Relaxed structures from a DFT study of a free-standing 2.04 nm diameter [010] nanowire of NiSi (Pnma); 92 atoms per repeat

They can include metastable forms, forms that only their symmetry keeps from distorting, and reference structures, such as a clean host or a free molecule. Many lattices were held, and may come from another functional.

A wire (46 Ni and 46 Si atoms), relaxed in PBEsol:
92
Lattice="3.3378 0 0 0 31.4 0 0 -15.7 27.1932" pbc="T F F"
Si 0.834 7.35 3.991
Ni 2.503 8.818 4.357
Ni 2.503 6.292 5.045
Ni 2.503 11.395 5.227
Si 0.834 4.665 5.545
Si 0.834 9.909 5.468
Si 2.503 2.844 6.45
Si 2.503 8.027 6.497
Si 2.503 13.188 6.631
Ni 0.834 6.437 7.029
Ni 0.834 1.344 7.124
Ni 0.834 11.579 7.058
Ni 0.834 9.004 7.713
Ni 0.834 3.898 7.757
Ni 0.834 14.142 7.849
Si 2.503 0.281 8.331
Si 2.503 5.465 8.261
Si 2.503 10.603 8.281
Si 2.503 15.68 8.468
Si 0.834 2.156 9.22
Si 0.834 7.306 9.218
Si 0.834 12.387 9.248
Ni 2.503 3.791 9.789
Ni 2.503 8.894 9.775
Ni 2.503 13.89 9.861
Ni 2.503 -1.264 9.993
Ni 2.503 1.278 10.517
Ni 2.503 6.338 10.465
Ni 2.503 11.41 10.509
Ni 2.503 16.403 10.638
Si 0.834 4.752 11.026
Si 0.834 9.836 11.041
Si 0.834 -0.366 11.101
Si 0.834 14.987 11.055
Si 2.503 2.972 11.992
Si 2.503 8.019 11.98
Si 2.503 13.11 12.028
Si 2.503 -2.049 12.198
Ni 0.834 1.413 12.53
Ni 0.834 6.44 12.542
Ni 0.834 11.509 12.559
Ni 0.834 16.615 12.628
Ni 0.834 3.937 13.248
Ni 0.834 8.966 13.244
Ni 0.834 14.056 13.258
Ni 0.834 -1.098 13.353
Si 2.503 0.453 13.78
Si 2.503 5.495 13.808
Si 2.503 10.56 13.805
Si 2.503 15.73 13.772
Si 0.834 2.216 14.74
Si 0.834 12.361 14.748
Si 0.834 7.3 14.765
Si 0.834 17.395 14.82
Ni 2.503 -1.241 15.198
Ni 2.503 13.95 15.246
Ni 2.503 3.792 15.297
Ni 2.503 8.886 15.319
Ni 2.503 1.25 15.978
Ni 2.503 6.341 16.009
Ni 2.503 11.402 16.015
Ni 2.503 16.472 16.016
Si 0.834 -0.438 16.457
Si 0.834 4.748 16.538
Si 0.834 14.921 16.483
Si 0.834 9.837 16.583
Si 2.503 2.899 17.511
Si 2.503 8.021 17.525
Si 2.503 13.14 17.463
Ni 0.834 16.637 17.865
Ni 0.834 1.278 17.953
Ni 0.834 6.429 18.053
Ni 0.834 11.548 18.08
Ni 0.834 3.894 18.702
Ni 0.834 14.103 18.68
Ni 0.834 8.983 18.779
Si 2.503 15.753 19.039
Si 2.503 0.295 19.292
Si 2.503 5.445 19.289
Si 2.503 10.597 19.326
Si 0.834 2.128 20.151
Si 0.834 7.266 20.273
Si 0.834 12.458 20.309
Ni 2.503 13.956 20.469
Ni 2.503 3.707 20.715
Ni 2.503 8.871 20.784
Ni 2.503 6.23 21.472
Ni 2.503 11.42 21.457
Si 0.834 4.649 21.967
Si 0.834 9.897 22.075
Si 2.503 8.015 22.922
Ni 0.834 6.544 23.257

A wire (46 Ni and 46 Si atoms), relaxed in r2SCAN:
92
Lattice="3.3378 0 0 0 31.4 0 0 -15.7 27.1932" pbc="T F F"
Si 0.834 7.371 3.849
Ni 2.503 8.827 4.298
Ni 2.503 6.318 4.962
Ni 2.503 11.392 5.161
Si 0.834 9.9 5.421
Si 0.834 4.681 5.527
Si 2.503 2.888 6.362
Si 2.503 8.027 6.427
Si 2.503 13.169 6.555
Ni 0.834 6.437 7.012
Ni 0.834 11.553 7.024
Ni 0.834 1.368 7.072
Ni 0.834 3.907 7.726
Ni 0.834 8.988 7.67
Ni 0.834 14.117 7.78
Si 2.503 0.31 8.286
Si 2.503 5.469 8.259
Si 2.503 10.597 8.264
Si 2.503 15.665 8.402
Si 0.834 2.158 9.176
Si 0.834 7.306 9.191
Si 0.834 12.389 9.202
Ni 2.503 3.796 9.787
Ni 2.503 8.899 9.77
Ni 2.503 13.905 9.831
Ni 2.503 -1.25 9.949
Ni 2.503 1.278 10.479
Ni 2.503 6.342 10.452
Ni 2.503 11.422 10.482
Ni 2.503 16.409 10.568
Si 0.834 4.739 11.039
Si 0.834 9.84 11.046
Si 0.834 15.009 11.044
Si 0.834 -0.391 11.08
Si 2.503 2.949 11.975
Si 2.503 8.021 11.966
Si 2.503 13.128 11.998
Si 2.503 -2.058 12.145
Ni 0.834 1.374 12.535
Ni 0.834 6.426 12.555
Ni 0.834 11.516 12.559
Ni 0.834 16.616 12.634
Ni 0.834 3.911 13.245
Ni 0.834 8.965 13.238
Ni 0.834 14.061 13.239
Ni 0.834 -1.138 13.32
Si 2.503 0.423 13.807
Si 2.503 5.483 13.827
Si 2.503 10.575 13.821
Si 2.503 15.755 13.79
Si 0.834 2.19 14.738
Si 0.834 12.385 14.742
Si 0.834 7.298 14.76
Si 0.834 17.4 14.823
Ni 2.503 -1.249 15.23
Ni 2.503 3.785 15.316
Ni 2.503 8.898 15.335
Ni 2.503 13.978 15.269
Ni 2.503 1.238 15.997
Ni 2.503 6.344 16.014
Ni 2.503 11.422 16.019
Ni 2.503 16.497 16.029
Si 0.834 -0.451 16.489
Si 0.834 14.935 16.531
Si 0.834 4.737 16.563
Si 0.834 9.845 16.61
Si 2.503 2.88 17.522
Si 2.503 8.026 17.526
Si 2.503 13.152 17.477
Ni 0.834 16.616 17.938
Ni 0.834 1.249 18.006
Ni 0.834 6.418 18.081
Ni 0.834 11.543 18.121
Ni 0.834 3.879 18.717
Ni 0.834 14.091 18.715
Ni 0.834 8.976 18.792
Si 2.503 15.754 19.116
Si 2.503 5.439 19.333
Si 2.503 0.313 19.448
Si 2.503 10.598 19.375
Si 0.834 2.134 20.178
Si 0.834 7.263 20.288
Si 0.834 12.462 20.354
Ni 2.503 13.959 20.528
Ni 2.503 3.72 20.773
Ni 2.503 8.871 20.832
Ni 2.503 6.247 21.508
Ni 2.503 11.411 21.499
Si 0.834 4.657 22.044
Si 0.834 9.888 22.15
Si 2.503 8.015 22.967
Ni 0.834 6.544 23.323
